Simulation summary

YZn6Ga2 [P4/mmm], neutral Ga-on-Y antisite, 36-atom cell, from the pure elements
functional: PET-OMAD-S (machine-learned potential)
formation energy E_f: 2.93 eV

La-Y-Ga-Al compound LaYGaAl [#216], neutral missing aluminum atom, 32-atom supercell, referenced to the pure elements
functional: r2SCAN
remark: doubtful
formation energy E_f: 1.00 eV

ordered Mg0.5Cd0.5S0.75Se0.25 [#160], neutral missing magnesium atom (next to 3 S and 1 Se), 32-atom supercell, referenced to the pure elements
functional: PBEsol
remark: doubtful
formation energy E_f: 5.38 eV

LaZr2NbO8 [C2], neutral O vacancy (3-fold site), 24-atom cell, from the pure elements
functional: HSE06
remark: doubtful: it includes the strain energy of another functional's geometry
formation energy E_f: 5.61 eV

Y2Pd2Ga [P4/mbm], neutral Pd vacancy, 30-atom cell, from the pure elements
functional: r2SCAN+D3(BJ)-ATM
formation energy E_f: 1.43 eV

technetium phosphide Tc2P3 [#12], neutral missing technetium atom (6-fold site), phosphorus-rich, 30 atoms/cell
functional: MACE-MPA-0 (machine-learned potential)
formation energy E_f: 1.24 eV

BaMg4Ge2Si [#123], neutral interstitial germanium, 32-atom supercell, referenced to the pure elements
functional: PET-OMAD-S (machine-learned potential)
formation energy E_f: 1.01 eV

ordered Hg0.5Zn0.5Se [#31], neutral missing zinc atom, 32-atom supercell, referenced to the pure elements
functional: PET-MAD-S 1.6+D3(BJ) (machine-learned potential)
formation energy E_f: 2.97 eV